First-principles data

We ran r²SCAN on tetragonal Fe20Be20AlSi19 (P4) and found that its ρ is 5.37 g/cm3, its ΔE vs. competing phases is 31 meV atom⁻¹, its cohesion energy is 4.60 eV/atom and its N(E_F) is 0.17 per eV per atom.